DFT results

r²SCAN gives the (010) surface of Fe2C [Pbcm] (9.7 Å film) a net magnetic moment μ of 1.4 μB/atom. WC predicts that D03 trimanganese silicide (remark: doubtful) has a net magnetic moment μ of 0.3 μB/atom. HSE predicts that the (001) surface of MnCo8 [I4/mmm] (6.9 Å film) (remark: doubtful: the cells may be in different spin or electronic states, so their differences needn't come from the stated change) has a net magnetic moment μ of 2.2 μB/atom. SCAN+rVV10 predicts that tetragonal U2N2Te [I4/mmm] has a net magnetic moment μ of 0.8 μB/atom. r²SCAN+rVV10 predicts that the rhombohedral CrAuTe2(11-20) surface [R-3m] (7.9 Å thick film) has a net magnetic moment μ of 0.8 μB/atom. HSE predicts that trigonal IrRbPoO6 [P312] has a net magnetic moment μ of 0.2 μB/atom. HSE gives the orthorhombic VLuO3(001) surface [Pnma] (7.7 Å thick film) a net magnetic moment μ of 0.4 μB/atom. HSE gives WRhNi6 [I4/mmm] a net magnetic moment μ of 0.6 μB/atom.